DFT-r2SCAN predicts that an O atom (bonded to 2 In and 1 Zn; 3.56 Å from the defect) at interstitial H (charge +1; as a hydroxyl; nearest metals Ga at 2.4 Å, In at 2.6 Å, Zn at 2.9 Å, In at 3.1 Å and In at 3.2 Å) in amorphous 5:1:6 indium-gallium-zinc oxide (remark: such values missed their lab check; a learned potential made the glass) has a ¹⁷O quadrupolar coupling constant C_Q of 4.69 MHz and an asymmetry parameter η of the electric field gradient tensor of 0.55. r²SCAN ΔSCF on r²SCAN+rVV10 geometries gives an N atom (in C12H29N3Ta; bonded to 2 C and Ta) of the adsorbed product of the step Ta(NtBu)(NEt2)3 → Ta(NtBu)(NEt2)2* + NEt2* on clean TiN(100) surface (at a coverage of 0.86/nm²) (remark: not checked against measurements; the product may have lower forms) an initial-state part of the N 1s shift (relative to N bonded to 2 C and Ta in gaseous Ta(NtBu)(NEt2)3, after adding the adsorbate-free surface's work function) of 0.80 eV. RPBE on r²SCAN geometries gives an extra Zn atom in amorphous Ru50Ti50 (relaxed from the largest voids, mean over sites) (remark: not checked against measurements; a learned potential made the glass; some hops don't start from their lowest state) a transition-state solution energy for the easiest hop, relative to bulk zinc of 1.18 eV. rev-vdW-DF2 on r²SCAN+rVV10 geometries predicts that the reaction Si-O + HF → Si-F + H-O of one molecule with one Si-O bond in amorphous CaMgSi2O6 network (attack on Si with 4 O ligands, at one bond of length 1.62 Å selected for a low TS, leaving O attached to 1 Si and 2 Mg at 110° and 120° relative to the bond) (remark: the same calculation in r2SCAN+rVV10 missed its lab check on reaction energies; a learned potential made the glass; other bonds change too; the search is unsure in glasses with a metal; the attacked bond doesn't fully break) has a ΔE_rxn (vs. free molecule + empty glass, negative = favourable) of -0.64 eV. r²SCAN with a full core hole predicts that an O atom (neighbours Ga at 1.82 Å (which has 4 O), Ga at 1.90 Å (4 O), Zn at 2.03 Å (4 O)) in amorphous GaZnO_x (Ga/Zn = 5/1) (defect-free, melt-quenched sample 4, broadened by 1 eV, energy scale aligned to the experimental peak of ZnO) (remark: such values missed their lab check; a learned potential made the glass) has an oxygen K-edge photoabsorption onset (defined by σ reaching 0.25 Mb) of 532.65 eV, an intensity-weighted mean energy of the O K-edge absorption (528–548 eV) of 538.75 eV, a X-ray absorption peak energy Ep (O K edge, 1st of 4 peaks) of 534.3 eV, an O K-edge NEXAFS peak energy (2nd peak out of 4) of 536.0 eV, an O K-edge XAS peak energy E_peak (3rd of 4) of 538.2 eV and a position of the 4th of 4 absorption peaks at the O K edge of 546.9 eV. rev-vdW-DF2 predicts that gaseous ZrC16H38N2O4, the monomer of Zr2(C7H17N2O)2(OiPr)6 (C7H17N2O has SMILES CN(C)CC([O-])CN(C)C) (from the C2/c crystal, 4 f.u. per primitive cell, disorder replaced by an ordered model) has a permanent dipole moment of 2.71 D. LAK on r²SCAN geometries predicts that an O atom (bonded to 2 In and 2 Ga; 2.86 Å from the defect) at interstitial H (charge +1; as a hydroxyl; nearest metals Ga at 2.5 Å, Ga at 2.5 Å, Ga at 3.3 Å, Zn at 3.4 Å and Ga at 3.5 Å) in amorphous 1:3:2 indium-gallium-zinc oxide (remark: such values missed their lab check; a learned potential made the glass) has a ¹⁷O quadrupolar coupling constant C_Q of -1.64 MHz. LAK on r²SCAN geometries predicts that I-substituted ZnTe (F-43m, Te-site dopant fraction 6.25%, dopant concentration 1.1×10²¹ cm⁻³) (neutral dopants in a periodic supercell, lattice constants fixed at the undoped r2SCAN+rVV10 values, without SOC) (remark: the same calculation in HSE06 missed its lab check) has a rigid-band blue shift of the absorption edge of the undoped host at the same electron density of 0.635 eV, a Drude effective mass of the dopant-free host with as many conduction electrons, modelled with rigid bands of 0.290 mₑ and an unscreened plasmon energy of the undoped host at matched electron density in the rigid-band approximation (RBA) of 2.30 eV.